Computed values

[r²SCAN on r²SCAN+rVV10 geometries] bare (111)-oriented rhodium surface, surface Rh atom (bonded to 9 Rh, and to Al of the adsorbate; level with the adsorbate-free surface's top heavy atom; one of 2 alike) beside the adsorbed product of the step AlCl3 → AlCl2* + Cl*, 1.01 nm⁻² coverage (remark: the product may have lower forms): initial-state Bader charge of Rh (no core hole) = -0.48 e, Bader charge on Rh in the core-hole state, including the charge of the hole = -0.51 e
[r²SCAN+rVV10] one Rh atom on free-standing monolayer GaS with one S vacancy in the upper face, where it lands from below: Bader charge of Rh = 0.11 e, Hirshfeld atomic spin moment, Rh = 0.76 μ_B, total magnetic moment = 1 μ_B, shortest Rh-S distance = 2.25 Å, shortest Rh-Ga distance = 2.28 Å
[r2SCAN meta-GGA] Nb in Im-3m, #229, Rh solute atom at an Nb lattice site, coherent TB on (112),, after in-plane rigid-body translation from the ideal configuration: net atomic charge of Rh from Bader analysis, site nearest the fault plane = -1.48 e, nearest-neighbor distance of Rh on the site nearest the fault plane = 2.778 Å, net atomic charge of Rh from Bader analysis, far from the fault = -1.52 e, shortest interatomic distance to Rh at a site far from the fault = 2.819 Å, defect relaxation volume away from the fault, in the bulk-like region = -5.7 Å³
[r²SCAN+rVV10] isolated Rh atom on suspended defect-free graphene, strained 2% biaxially in tension, where the adatom comes to rest: Bader charge of Rh = 0.35 e, Hirshfeld atomic spin moment, Rh = 0.86 μ_B, total magnetic moment = 1 μ_B, shortest Rh-C distance = 2.27 Å
[r²SCAN+rVV10] one Rh atom on a free-standing octahedral (1T) HfSe2 monolayer missing one Se atom from its upper face, binding site reached from above the sheet: Bader charge of Rh = -1.03 e, shortest Rh-Hf distance = 2.53 Å
[r2SCAN meta-GGA] interstitially incorporated Rh in amorphous Ta40W35Si25, initially placed in the largest voids and relaxed, averaged over sites (remark: a learned potential made the glass): Bader charge of Rh at the transition state of the easiest hop = -1.37 e, Bader volume of Rh at the saddle point of the lowest-barrier hop = 18.1 Å³, magnetic moment of Rh at the saddle point of the lowest-barrier hop = 0.0 μ_B, distance from Rh to its nearest atom at the easiest hop's saddle = 2.31 Å
[r2SCAN meta-GGA] Ru in Fm-3m, #225, Rh solute atom at an Ru lattice site, coherent TB on (111),: net atomic charge of Rh from Bader analysis, site nearest the fault plane = -0.22 e, nearest-neighbor distance of Rh on the site nearest the fault plane = 2.666 Å, net atomic charge of Rh from Bader analysis, far from the fault = -0.23 e, shortest interatomic distance to Rh at a site far from the fault = 2.692 Å, defect relaxation volume away from the fault, in the bulk-like region = 0.2 Å³
[r2SCAN meta-GGA] Cu in Fm-3m, Rh on Cu's site at the intrinsic stacking fault on (111): net atomic charge of Rh from Bader analysis, site nearest the fault plane = -0.42 e, nearest-neighbor distance of Rh on the site nearest the fault plane = 2.557 Å, net atomic charge of Rh from Bader analysis, far from the fault = -0.42 e, shortest interatomic distance to Rh at a site far from the fault = 2.556 Å, defect relaxation volume away from the fault, in the bulk-like region = 3.0 Å³